Task: estimate the DFT-r2SCAN result for tetragonal Ca$_2$Ni$_3$IrGa$_4$ (space group P$\bar{4}$m2, #115).
Answer: worst-axis ρ$_{0λ}$ 21.7 ×10⁻¹⁶ Ω m²